Computed values

At the PET-OMat-S (machine-learned potential) level, Li3Mo2AlO6 (C2/m) shows a volume of 10 A^3/atom.

According to r2SCAN+rVV10, a sheet of Al2SeS (R3m) (3 layers) has a CBM depth below vacuum of 4.1 eV.